DFT results

| formula | case | method | remark | ΔE_elec of reaction [eV] | reaction Gibbs energy at 200 °C with all gaseous species at partial pressures of 1 bar [eV] | reaction Gibbs energy at 300 °C with all gaseous species at partial pressures of 1 bar [eV] | reaction Gibbs energy at 400 °C with all gaseous species at partial pressures of 1 bar [eV] |
|---|---|---|---|---|---|---|---|
| reaction Ir(MeCp)(chd)(g) + 41/3 O2(g) → Ir(s) + 12 CO2(g) + 25/6 H2(g) + 10/3 H2O(g) | chd: 1,3-cyclohexadiene | r2SCAN+rVV10//rev-vdW-DF2 | this method missed its lab check, putting depositions too far uphill | -55.20 | -58.25 | -58.80 | -59.38 |
| reaction Rh(acac)3(g) + 24 N2O(g) → Rh(s) + 15 CO2(g) + 21/2 H2(g) + 24 N2(g) | acac: acetylacetonate | rev-vdW-DF2 | this method missed its lab check, putting depositions too far uphill | -51.82 | -71.13 | -74.50 | -77.93 |
| reaction Mo(PhEt)2(g) + 16 H2O(g) → Mo(s) + 16 CO(g) + 26 H2(g) | PhEt: ethylbenzene | RPBE//rev-vdW-DF2 | this method missed its lab check, putting depositions too far uphill | 24.69 | 3.21 | -0.10 | -3.47 |
| reaction Ni(CH2CHCH2)Cp(g) + 4 SiH3Cl(g) → NiSi2(s) + CpH(g) + CH3CHCH2(g) + 2 SiCl2(g) + 5 H2(g) | - | optB88-vdW//rev-vdW-DF2 | this method missed its lab check, putting depositions too far uphill | 0.50 | -1.98 | -2.47 | -2.96 |
| reaction 7/2 [AlH(CH3)2]2(g) + 1/3 [CuCl]3(g) → CuAl2(s) + 4 Al(CH3)3(g) + Al(CH3)2Cl(g) + 7/2 H2(g) | - | r2SCAN+rVV10//rev-vdW-DF2 | this method missed its lab check, putting depositions too far uphill | 0.53 | -2.85 | -3.50 | -4.15 |
| reaction TaI5(g) + 13/4 SiH2I2(g) → TaSi2(s) + 5/4 SiI4(g) + 13/2 HI(g) | - | rev-vdW-DF2 | this method missed its lab check, putting depositions too far uphill | 2.58 | 0.42 | 0.03 | -0.36 |
| reaction Sc(Me-amd)3(g) + 3 AlH3(N(CH3)3)(g) → Al3Sc(s) + 3 N(CH3)3(g) + 3 CH3CHNCH3(g) + 3 HCN(g) + 6 H2(g) | Me-amd: N,N'-dimethylacetamidinate | optB88-vdW//rev-vdW-DF2 | this method missed its lab check, putting depositions too far uphill | 8.76 | 0.78 | -0.69 | -2.15 |
| reaction Ru(dmbd)(CO)3(g) + 17/2 O2(g) → Ru(s) + 6 CO2(g) + 3 CO(g) + 5 H2O(g) | dmbd: 2,3-dimethylbutadiene | optB88-vdW//rev-vdW-DF2 | this method missed its lab check, putting depositions too far uphill | -32.28 | -35.13 | -35.73 | -36.32 |
| reaction Ni(PF3)4(g) + 3/2 AlH(CH3)2(g) → NiAl(s) + 1/2 Al(CH3)3(g) + 4 PF3(g) + 3/2 CH4(g) | - | optB88-vdW//rev-vdW-DF2 | this method missed its lab check, putting depositions too far uphill | -0.92 | -3.26 | -3.72 | -4.17 |
| the reaction TiF4(g) + 8 SiH3Cl(g) → TiSi2(s) + 4 SiCl2(g) + 2 SiF2(g) + 12 H2(g) | - | r2SCAN+rVV10//rev-vdW-DF2 | this method missed its lab check, putting depositions too far uphill | 8.86 | 3.00 | 1.92 | 0.83 |
| the reaction 2 Co(iPr-dad)2(g) + 9 Al(CH3)3(g) + 49/6 H2(g) → Co2Al9(s) + 76/9 CH3CHCH2(g) + 8 HCN(g) + 77/3 CH4(g) | iPr-dad: 1,4-diisopropyl-1,4-diazabutadiene | RPBE//rev-vdW-DF2 | this method missed its lab check, putting depositions too far uphill | -10.35 | -24.73 | -27.72 | -30.61 |
| the reaction 3/2 TiSi(s) + SiH3Cl(g) → 5/4 TiSi2(s) + 1/4 TiCl4(g) + 3/2 H2(g) | - | rev-vdW-DF2 | this method missed its lab check, putting depositions too far uphill | -0.41 | -0.79 | -0.86 | -0.93 |
| reaction Ru(Me-amd)2(CO)2(g) + 3 [Al(N(CH3)2)3]2(g) → RuAl6(s) + 2 CH3CHNCH3(g) + 9 HN(CH3)2(g) + 9 CH3NCH2(g) + CH2NH(g) + HCN(g) + 2 CO(g) | Me-amd: N,N'-dimethylacetamidinate | r2SCAN+rVV10//rev-vdW-DF2 | this method missed its lab check, putting depositions too far uphill | 25.36 | 7.97 | 4.66 | 1.38 |
| reaction Ni(iPr-dad)2(g) + SiHCl3(g) + H2(g) → NiSi(s) + 2 CH3C(CH2)NH2(g) + 2 CH2CNH(g) + 3 C2H4(g) + 3 HCl(g) | iPr-dad: 1,4-diisopropyl-1,4-diazabutadiene | r2SCAN+rVV10//rev-vdW-DF2 | this method missed its lab check, putting depositions too far uphill | 8.19 | 1.78 | 0.56 | -0.65 |
| the reaction Ti(CH3CH(CH3)O)4(g) + 5 AlH3(N(CH3)3)(g) → TiAl(s) + 4 AlH2(CH3CH(CH3)O)(g) + 5 N(CH3)3(g) + 7/2 H2(g) | - | optB88-vdW//rev-vdW-DF2 | this method missed its lab check, putting depositions too far uphill | 4.33 | -0.58 | -1.51 | -2.44 |
| reaction Ru(acac)3(g) + SiH4(g) → RuSi(s) + 3 CH3CHO(g) + 3 C2H4(g) + 3 CO(g) + 1/2 H2(g) | acac: acetylacetonate | r2SCAN+rVV10//rev-vdW-DF2 | this method missed its lab check, putting depositions too far uphill | 5.25 | -1.09 | -2.31 | -3.52 |